At the r²SCAN+rVV10 level, C13H14O6 [P-1] shows a volume of 9 Å³/atom.

At the HSE06 hybrid DFT level, Ba2ZnH6 [Fm-3m] shows a computed least direct gap of 2.77 eV and a computed band gap with spin-orbit coupling of 2.77 eV.

At the r²SCAN+rVV10 level, La4SiTe2Se [P2/m, No. 10] shows an absorption of a small sphere in water (400 to 700 nm) of 14 μm²/μm³ and an absorption of a small sphere in water (700 to 1350 nm) of 14 μm²/μm³.

According to r2SCAN meta-GGA, Cu2Se (copper(I) selenide) [P42_12, No. 90] has a formation energy of -0.1 eV/atom. Experimentally, Cu2Se (α) has a formation enthalpy of -59.3 kJ/mol (298.15 K, direct synthesis calorimetry).